compound, symmetry, system, method, remark, result
PtZnMoTa, Pmmm, -, MS-PBEl, -, ΔE_f -0.28 eV/atom
Mn2CaAs2, P-3m1, -, DFT-PBEsol, not the ground state, magnetic moment per atom 0.87 μB per atom
BeZn3Te4, I-42m, "+2% biaxial strain in the (001) plane, other dimensions held", DFT-r2SCAN, -, calculated lowest direct bandgap 2.073 eV
CdPtW, P4/nmm, -, DFT-r2SCAN, without LO-TO splitting, maximum zone-center phonon frequency (no LO-TO splitting) 216 cm⁻¹